First-principles data

crystal & symmetry & case & method & calculated band-gap energy [eV] & observed \\
\hline
Ni1 Pt3 & P4/mmm, #123 & +1.6% axial strain along [001] at fixed cross-section & WC & 0.0 & - \\
InGa2B2Bi5 & R3m & +2.4% biaxial strain in the (0001) plane & DFT-PBEsol & 0.0 & - \\
AgH$_{4}$C$_{2}$N$_{3}$O$_{2}$ & P2$_{1}$/c, #14 & - & GW (G₀W₀@PBEsol) & 4.2 & - \\
As2 Cd2 P1 Pb2 Sb1 & P1, #1 & - & hybrid DFT (HSE06) & 0.0 & - \\
BaPt3Cu2 & P6/mmm & +1.2% uniaxial strain along [0001] & DFT (r2SCAN) & 0.0 & - \\
Au2CuSn & Fm-3m & at 2 GPa & DFT-PBEsol & 0.0 & - \\
Cu3 Ni2 Pd4 Sn3 & P3m1, #156 & - & LAK & 0.0 & - \\
Ca1 P1 Pd1 & P6$_{3}$/mmc, #194 & in the SrPdP lattice & TM & 0.0 & - \\
In1 Si1 Te3 & P-31m, #162 & +1% (0001) biaxial strain & r2SCAN+D4 & 0.7 & - \\
Cr1 Rh1 Ta2 V2 & Pm, #6 & - & mBEEF & 0.0 & - \\
orthorhombic FeSi$_{2}$ & - & -1.5% (100) biaxial strain & hybrid DFT (HSE06) & 1.7 & unstrained FeSi2 (Cmce): band gap 0.88 eV (thermal gap extrapolated to 0 K, intrinsic resistivity) \\
Al1 Au1 B4 & P6/mmm, #191 & at 3 GPa & DFT (r2SCAN) & 0.0 & - \\
LaTlS2 & Imma & - & DSH & 0.7 & - \\
PdZrF6 & R-3 & at 6 GPa & TM & 0.0 & - \\
Li10 P2 Se12 Si1 & P4$_{2}$mc, #105 & +1% axial strain in the [100] direction & hybrid DFT (HSE06) & 2.4 & - \\
Fe4 Ga1 Ir2 Sn1 & P-4m2, #115 & - & PBEsol+DMFT & 0.0 & - \\
Au3 La2 Pd2 & C2/m, #12 & -1.5% (010) biaxial strain & DFT-PBEsol & 0.0 & - \\
S3 Sb4 Te3 & Cm, #8 & - & B3LYP & 1.2 & - \\
rhombohedral Bi & - & +1.5% axial strain along [11-20] at fixed cross-section & hybrid DFT (HSE06) & 0.0 & unstrained Bi (R-3m): smallest direct gap 0.01 eV (semimetal, gap at L point, approximate) \\
Cs$_{2}$AgBiCl$_{6}$ double perovskite & Fm-3m, #225 & -1.5% (001) biaxial strain & DFT (r2SCAN) & 2.1 & unstrained Cs2AgBiCl6 (elpasolite (double perovskite), Fm-3m): band gap 2.77 eV (powder, indirect) \\
tetragonal CHN & - & at 4 GPa & rev-vdW-DF2 & 5.6 & - \\
Ca1 Ge4 Mg2 Sr1 Zn2 & C222, #21 & -2% axial strain in the [001] direction & DFT-PBEsol & 0.0 & - \\
Ba1 Hf1 S4 Sr1 & Cmmm, #65 & - & hybrid DFT (HSE06) & 1.5 & - \\
Ga1 Ni2 Rh1 Sc4 & R-3m, #166 & - & DFT-PBEsol & 0.0 & - \\